We ran r2SCAN on trigonal Ti3Nb3Al2C4 (P-3m1) and found that its intrinsic resistivity at 300 K is 39.4 μΩ-cm.
We ran HISS on orthorhombic NbRh5 (Cmmm) (+1.2% (001) biaxial strain) and found that its calculated VBM–CBM gap is 0.00 eV.
We ran HSE06 on rhombohedral Ti6WO12 (R-3) and found that its V/N is 10.5 Å³/atom.
We ran SOGGA on monoclinic Ga2AsN (Cm) and found that its E_f is -0.28 eV/atom.
When tetragonal CsMgAgTe2 (I-4m2) is calculated with LDA, the E_f is -0.81 eV/atom.
When cubic InGa2 (Fd-3m) (in the unit cell of MgGa2) is calculated with r2SCAN, the ⟨dNN⟩ is 2.844 angstrom and the mean bond length between the In site and its 16 nearest neighbours is 3.188 angstrom.
We ran HISS on tetragonal ordered Co2NiAl0.5In2.5 (I4/mmm) (remark: doubtful: the cells may be in different spin or electronic states, so their differences needn't come from the stated change) and found that its V/N is 14.0 Å³/atom.
When trigonal LiFeF6 (P312) (in the unit cell of LiRuF6) is calculated with HSE06, the ⟨dNN⟩ is 1.800 angstrom and the mean bond length between the Fe site and its 6 nearest neighbours is 1.745 angstrom.